Calculated properties

1. Rb2Tl2Br5 (Ima2, orthorhombic): r2SCAN+rVV10 average QTAIM charge of Rb 0.87 e, average QTAIM charge of Tl 0.77 e, average QTAIM charge of Br -0.66 e
2. Cs2Ba2US6 (C2/m, monoclinic): r2SCAN+rVV10 closest U–S contact distance 2.57 Å, closest Ba–S contact distance 3.11 Å, closest Cs–S contact distance 3.47 Å
3. TaSe4Cl6 (P-1): DFT-HSE06 magnitude of the largest Se magnetic moment within atomic spheres 0.14 Bohr magnetons
4. InTiTaO6 (P-31c, trigonal): r2SCAN shifted to the HSE06 gap photon energy hν at the 1 per micron onset of direct absorption 4.67 eV, calculated blueshift of the absorption onset from the bandgap 0.44 eV, photon energy hν at the 10 per micron onset of direct absorption 4.91 eV, 589 nm absorption coefficient due to k-conserving transitions 0.00 per μm, η_max of an ideal 0.5 μm thick solar cell (direct transitions only) 0.0 %
5. Ca3Ag2 (P4/mbm, tetragonal): DFT-r2SCAN Ca 3d PDOS at EF (states/eV/Ca atom) 0.68, Ag 4d PDOS at EF (states/eV/Ag atom) 0.032
6. MnRhAl2 (P4/mmm, tetragonal): DFT-r2SCAN volume 13.5 A^3/atom
7. Sr5In5Si (P-6m2, hexagonal): DFT-r2SCAN ε2^inter(3 eV) 10, ε2^inter(5 eV) 4.9
8. Sr3Au2 (P4/mbm, tetragonal): DFT-r2SCAN Re εr at 633 nm wavelength -10, ε″(633 nm) 8.5
9. V5Zn (C2/m): DFT-r2SCAN bandwidth of hyperbolic dispersion 0.00 eV, avg. Im ε_inter for λ from 800 to 2500 nm 57
10. Y7SbS5 (Cmcm, orthorhombic): DFT-r2SCAN volume 23.0 A^3/atom
11. Li8La7Ge10 (Cmmm, orthorhombic): DFT-r2SCAN second-order elastic constant C44 48.7 GPa, second-order elastic constant C55 59.2 GPa, second-order elastic constant C66 33.6 GPa
12. Ti3Ir2Pd (P4/mmm, tetragonal): DFT-r2SCAN avg. Im ε_inter for λ from 800 to 2500 nm 42